Simulation summary

Formula & Case & Theory & P-Si distance at the transition state (a bond that the reaction forms) [Å] & Si-Si distance at the transition state (a bond that the reaction forms) [Å] & P-Si distance at the transition state (a bond that the reaction breaks) [Å] \\
\hline
2×1-reconstructed Si(001) with all other surface sites terminated by Cl & reaction P(SiH3)3(g) → P(SiH3)2* + SiH3* (dissociative adsorption) at the two atoms of one dimer (bare Si and bare Si), simulation cell of area 2.36 nm² & r2SCAN+rVV10 & 2.30 & 2.79 & 2.43 \\